Simulation summary

Within r2SCAN, Nd4Rh4Ge3 (C2/c) is found to have a plasma frequency of 1.85 eV, a rms Fermi velocity of 2.54 ×10⁵ m/s, a resistivity times mean free path of 39.1 ×10⁻¹⁶ Ω m², a lowest plasma frequency of 1.70 eV, a highest plasma frequency of 2.02 eV and a resistivity times mean free path along best axis of 33.3 ×10⁻¹⁶ Ω m².
Within r2SCAN, Sc₃P₂Te (P3̄m1) (remark: metallic, and in good metals electrons carry most of the heat) is found to have a bulk over shear modulus of 1.44, a longitudinal sound speed of 6.33 km/s, a transverse sound speed of 3.80 km/s, a mean sound speed of 4.20 km/s, a Debye temperature of 455 K and a minimum lattice thermal conductivity of 1.0 W/(m K).
Zr₂Au₆In (C2/m) was studied in r2SCAN, where its electrons per atom (filled shells, Zr 4d) equals 3.1, its band centre from the Fermi level (filled shells, Zr 4d) equals -3.01 eV, its electrons per atom (filled shells, Au 5d) equals 9.6, its band centre from the Fermi level (filled shells, Au 5d) equals -5.21 eV, its electrons per atom (filled shells, In 5s) equals 1.3 and its band centre from the Fermi level (filled shells, In 5s) equals -6.56 eV.
Within r2SCAN+rVV10, AlNSeBr₃ (P2₁/c) is found to have a field gradient Vzz (Al) of 1.19 ×10²¹ V/m², a field gradient's asymmetry (Al) of 0.72, a quadrupole coupling size (Al) of 4.20 MHz, a highest NQR line (Al) of 1.16 MHz, a field gradient Vzz (N) of 5.21 ×10²¹ V/m² and a field gradient's asymmetry (N) of 0.24.
ZnC₆H₂O₄N₂·2H₂O (P1̄) was studied in r2SCAN+rVV10, where its elastic constant (C24) equals 3.2 GPa, its elastic constant (C25) equals -9.8 GPa, its elastic constant (C26) equals -9.8 GPa, its elastic constant (C34) equals -10.6 GPa, its elastic constant (C35) equals -33.2 GPa and its elastic constant (C36) equals -7.7 GPa.
MnIn₂F₅ (Pbcn) was studied in r2SCAN+U, where its mean Bader charge (Mn) equals 1.64 e, its mean Bader charge (In) equals 1.24 e and its mean Bader charge (F) equals -0.83 e.
Within r2SCAN, V₃Fe (Fm3̄m) is found to have a colour CIELAB (L*) of 84, a colour CIELAB (a*) of -4, a colour CIELAB (b*) of 4 and a colour CIELAB (C*) of 6.
Within r2SCAN, PdSc₆Se₃S₂ (C2/m) is found to have an interband ε2 (3 eV) of 3.7 and an interband ε2 (5 eV) of 8.5.